Simulation summary

Within r2SCAN+rVV10, NaCaSb in No. 62 is found to have a ΔEf of -0.96 eV atom⁻¹.
Within r2SCAN meta-GGA, ThNi2P2 in No. 139 is found to have a ΔEf of -1.04 eV atom⁻¹.
PmErIn2 in No. 225 was studied in r2SCAN meta-GGA, where its ΔEf equals -0.60 eV atom⁻¹.
Within r2SCAN meta-GGA, zinc(II) fluoride in No. 205 is found to have a ΔEf of -2.56 eV atom⁻¹. In experiments on ZnF2 (P42/mnm), the formation enthalpy is -736.4 kJ/mol (298 K).
Within HSE06 hybrid DFT, K2AgAsCl6 in No. 225 is found to have a ΔEf of -1.22 eV atom⁻¹.
Within HSE06 hybrid DFT, Na2CaSbH in No. 123 is found to have a ΔEf of -0.64 eV atom⁻¹.
InSbSe2 in No. 166 was studied in r2SCAN meta-GGA, where its ΔEf equals -0.32 eV atom⁻¹.
Na2MgSiS4 in No. 31 was studied in GGA-PBEsol, where its ΔEf equals -1.08 eV atom⁻¹.
Ag2ZnCl6 in No. 1 was studied in r2SCAN+rVV10, where its ΔEf equals -0.82 eV atom⁻¹.
Ta4NiSi in No. 125 was studied in DFT-LDA, where its ΔEf equals -0.48 eV atom⁻¹.
Within r2SCAN meta-GGA, LiYbCu2P2 in No. 164 is found to have a ΔEf of -0.83 eV atom⁻¹.
AgHg2SbF6 in No. 148 was studied in r2SCAN+rVV10, where its ΔEf equals -1.82 eV atom⁻¹.
ScMnNi2 in Fm-3m was studied in r2SCAN meta-GGA, where its ΔEf equals -0.36 eV atom⁻¹.
Within HSE06 hybrid DFT, SrCaCdO3 in No. 12 is found to have a ΔEf of -2.25 eV atom⁻¹.
Within r2SCAN meta-GGA, Ca2HoBiO6 in No. 146 is found to have a ΔEf of -2.68 eV atom⁻¹.
AlSiCN in No. 156 was studied in r2SCAN meta-GGA, where its ΔEf equals -0.93 eV atom⁻¹.
KTl2InF6 in No. 225 was studied in HSE06 hybrid DFT, where its ΔEf equals -2.38 eV atom⁻¹.
Within r2SCAN+U+rVV10, Rb2MnBr4 in No. 139 is found to have a ΔEf of -1.69 eV atom⁻¹.
Na3GaF6 in C2/m was studied in r2SCAN+U, where its ΔEf equals -3.02 eV atom⁻¹.
Within r2SCAN meta-GGA, Li2CeN2 in P-3m1 is found to have a ΔEf of -1.12 eV atom⁻¹.
Within r2SCAN+rVV10, CsGa7 in R-3m is found to have a ΔEf of -0.17 eV atom⁻¹.
BaSrIn2O5 in No. 123 was studied in r2SCAN meta-GGA, where its ΔEf equals -2.32 eV atom⁻¹.
Within r2SCAN meta-GGA, K2Ni3S4 in No. 70 is found to have a ΔEf of -0.87 eV atom⁻¹.
RbNa2Au3Bi2 in R-3m was studied in r2SCAN+rVV10, where its ΔEf equals -0.36 eV atom⁻¹.
dimolybdenum boride in No. 87 was studied in r2SCAN meta-GGA, where its ΔEf equals -0.33 eV atom⁻¹. Experimentally, Mo2B (tetragonal, I4/mcm) has a formation enthalpy of -106.8 kJ/mol.
NiAuAl4 in No. 141 was studied in r2SCAN meta-GGA, where its ΔEf equals -0.47 eV atom⁻¹.
Within r2SCAN meta-GGA, Rb6Hg3Ge4O12 in No. 1 is found to have a ΔEf of -1.58 eV atom⁻¹.
PbSbO2I in No. 107 was studied in optB86b-vdW, where its ΔEf equals -1.15 eV atom⁻¹.
Within optB86b-vdW, Cd5Se4I2 in P-3m1 is found to have a ΔEf of -0.40 eV atom⁻¹.
BaSrCu2 in P-6m2 was studied in r2SCAN+rVV10, where its ΔEf equals -0.03 eV atom⁻¹.
Within r2SCAN+rVV10, Ca2ZnN in No. 63 is found to have a ΔEf of -0.68 eV atom⁻¹.
(NO2)NO2Cl2F4 in No. 1 was studied in r2SCAN+D4, where its ΔEf equals -0.49 eV atom⁻¹.